{"compound": "hexagonal ZrPdSi(10-10) slab", "space_group": "P-62m", "system": "d_slab = 5.7 Å", "method": "PBEsol", "density of states within about 0.2 eV of the Fermi energy [states/eV per atom]": 0.960}